DFT results

r²SCAN gives LaPt7Sb2P2 (I4/mmm) a bare Drude plasma energy of 3.98 eV, a smallest principal Drude plasma energy ħω_p of 3.41 eV, a ħω of the lowest plasmon of 15.71 eV, a plasmonic FOM (−Re ε/Im ε) at 633 nm of 0.11, a solar absorptance α_s (opaque) of 39 % and a visible light transmittance of a 10 nm film of 23 %.

HSE06 predicts that SbPSe3 (Pnma) has a computed E_g (direct) of 0.97 eV, a computed band-gap energy (incl. SOC) of 0.71 eV and a computed direct gap E_g,dir with spin-orbit coupling included of 0.95 eV.